Simulation summary

hexagonal ErPdSn (P-62m); HSE06 hybrid DFT; net magnetic moment: 1.03 μB/atom
NiZrF6 (Fm-3m), +1.5% biaxial strain in the (001) plane, other dimensions held; GGA-PBEsol; net magnetic moment: 0.25 μB/atom